Compound & Symmetry & Functional & Remark & Mixing enthalpy with respect to Immm Pb$_{3}$S$_{2}$Te and Immm Pb$_{3}$Se$_{2}$Te [meV/atom] \\
\hline
Pb3SeSTe & C2/c & rSCAN & doubtful: it includes the strain energy of another functional's geometry & 2.434 \\